{"formula": "charge-compensated Gd/Ge co-doped polar orthorhombic HfO₂ (Pca2_1) with Gd on 12.5% and Ge on 6.25% of cation sites and vacancies on 3.12% of O sites", "case": "cell and ions relaxed to zero stress, single Hf₂₆Gd₄Ge₂O₆₂ SQS cell", "xc": "DFT (PBEsol)", "orientationally averaged static dielectric constant, clamped cell": 23.8, "static dielectric tensor component ε11 at fixed strain, with 1 along the long axis a": 21.3, "static relative permittivity εr along the b axis at constant strain": 24.9, "static dielectric constant along the polar c axis at fixed strain": 25.2}